Calculated properties

Calculations on Ba3TaTi2O9 (P4/mmm) with GGA-PBEsol (remark: doubtful: it includes the strain energy of another functional's geometry) yield a formation energy per atom of -3.17 eV/atom.
With GGA-PBE, we obtain for V3TaNb2C6 (P-6) a DOS within ~0.4 eV of EF of 0.526 states/eV per atom.
With PBE+D3(BJ), we obtain for trigonal TiSnS₃Se (P3m1, No. 156) a Hill shear modulus of 25.23 GPa, a Young's modulus E in the Hill approximation of 62.19 GPa, an elastic stiffness coefficient c11 of 129.5 GPa, an elastic stiffness coefficient c12 of 30.74 GPa, an elastic stiffness coefficient c13 of 13.66 GPa and an elastic stiffness coefficient c33 of 38.13 GPa.
Calculations on rhombohedral BiSb₇ (R3m, No. 160) with GGA-PBE yield a bulk modulus B0 of 34 GPa.
Calculations on monoclinic Sn₃Si₅Ge₈ (Cm, No. 8) (Cm configuration, 50% heteroatomic pairs) with revTPSS (remark: doubtful: the gap is so narrow that the bands may be crossed or inverted) yield a computed direct band gap of 0.086 eV.
Calculations on monoclinic Ge₃Si₇ (Cm, No. 8) (-1.6% [010] uniaxial strain) with RPBE yield an electron effective mass m* of 0.26 m_e.
Calculations on orthorhombic Sn₉Si₃O₁₆ (C222, No. 21) (+1.5% isotropic strain within the (001) plane) with r²SCAN+rVV10 yield an electron effective mass m* of 0.52 m_e.
Calculations on tetragonal Pt₅Ge₂Si₃ (P4/mmm, No. 123) with r²SCAN yield a DOS within ~0.2 eV of EF of 0.343 states/eV per atom.